Computed values

r²SCAN gives orthorhombic BaAu3P (Cmcm) a formation enthalpy of -0.55 eV per atom.